compound & symmetry & system & functional & remark & result \\
\hline
monoclinic TiSn$_2$O$_6$ & C2 & - & GGA-PBEsol & - & ΔH$_f$ -2.10 eV per atom \\
orthorhombic HFeS$_2$ & Pnnm & - & TPSS & - & electronic density of states near the Fermi level (within about 0.2 eV) 0.284 states/eV per atom; spin polarization near the Fermi level 21.69 %; highest spin moment of any atom 0.652 μB \\
tetragonal SrCaHf$_2$O$_6$ & P4/mmm & - & PBE+U & doubtful & directional harmonic mean hole mass ⟨1/m$_h$*⟩⁻¹ 1.276 mₑ \\
cubic CrRe & Pm$\bar{3}$m & at 16 gigapascals & revPBE+SOC & - & electronic density of states near the Fermi level (within about 0.2 eV) 1.084 states/eV per atom; average Fermi velocity 4.677 10⁵ m/s \\
ideal β-cristobalite GeO2 & Fd-3m & -2% biaxial strain in the (110) plane & rigid-ion Morse (force field) & - & total energy per atom referenced to zero strain 8.931 meV atom⁻¹; direction-averaged in-plane stress σ$_{ip}$ (positive for tension) -3.412 GPa \\
monoclinic In$_2$Ga$_2$P$_2$SbAs & Cm & - & GGA-PBEsol & - & ΔH$_f$ -0.19 eV per atom \\
trigonal Cd$_2$Zn$_2$S$_3$Se & P3m1 & (0001) plane strained biaxially by +1.5%, remaining dimensions unchanged & MACE-MPA-0 (machine-learned potential) & without LO-TO splitting & highest optical phonon frequency at Γ 294 cm^-1 \\
hexagonal HfSiO$_4$ (hafnium(IV) silicate) & P$\bar{6}$m2 & -3% equibiaxial strain in (0001) & r²SCAN+rVV10 & - & computed minimum direct band gap 4.924 eV \\
tetragonal BNO$_4$ & I$\bar{4}$ & - & LDA & - & computed energy band gap 6.58 eV \\
monoclinic NaLi$_2$Bi$_3$S$_6$ & C2/m & (010) plane strained biaxially by +3%, remaining dimensions unchanged & HSE & - & computed energy band gap 2.04 eV \\
trigonal Zr$_2$TiS$_6$ & P$\bar{3}$m1 & - & GGA-PBEsol & - & electronic density of states near the Fermi level (within about 0.2 eV) 0.368 states/eV per atom \\
orthorhombic Hf$_2$ZrSnO$_8$ & Pmm2 & - & HSEsol & - & computed minimum direct band gap 4.071 eV \\
monoclinic AlPS$_2$Te$_2$ & C2 & +1.5% equibiaxial strain in (001) & PBE+D3(BJ) & - & lattice parameter a 8.499 Å; length of lattice vector c 5.988 Å; density ρ 3.631 g/cc; ⟨d$_{NN}$⟩ 2.248 Å; minimum distance from Te to its nearest neighbors 2.469 Å; maximum distance from Te to its first-shell neighbors 2.610 Å \\
orthorhombic W$_5$GeSi$_2$ & Ima2 & -1.2% equibiaxial strain in (100) & PET-MAD-S 1.6 (machine-learned potential) & - & volume 14.3 Å³/atom \\
hexagonal InAl$_2$N$_3$ & P6$_3$mc & - & r²SCAN & - & lowest ω$_{opt}$(Γ) (< 0 if imaginary) 61.25 cm^-1; mean electronic dielectric constant ε$_∞$ 5.112; long-wavelength refractive index n$_∞$ averaged over polarisation directions 2.261 \\
rhombohedral Ca$_2$NI & R$\bar{3}$m & uniaxial strain ∥ [11$\bar{2}$0]: -2% & PBEsol+D3(BJ) & - & computed minimum direct band gap 2.295 eV \\